According to DFT-PBEsol, the band of the Mo-F stretch of F bonded to Mo (mixed with the bend of OH bonded to two Al; the lower in wavenumber of 2 such; one mode per cell) at the reacting site before the step O-H* + O-MoF5* → (O)2MoF4* + HF (earlier: MoF6 binds at O-H and loses F as HF) on OH-terminated α-Al2O3(0001) with 15.3 bridging OH nm⁻² (simulation cell of 1.4 nm²) (remark: not checked against measurements; less sure, as it couples to atoms that were held) has an infrared intensity (per cell, field normal to the surface) of 10 km/mol.